HSE run on hexagonal HeAlF3 [No. 189] finished: computed energy gap = 10.87 eV